VASP (PBEsol with hybrid band edges) gives magnesium-doped c-GaN with a doping level of 10^16.5 cm⁻³, grown in 10^−1 bar of hydrogen at 960 °C (anion share 1) and post-annealed at 800 °C (remark: hydrogen from H2 or its compound with the anion, whichever gives it the lower chemical potential) an acceptor level of 0.127 eV.
Our DFT code (r2SCAN) predicts that a crystal of CuGaSe2 grown at anion share 1, copper share 1 and a temperature of 950 °C, with magnesium doping of 10^16 per cm³ has an acceptor level of 0.0408 eV.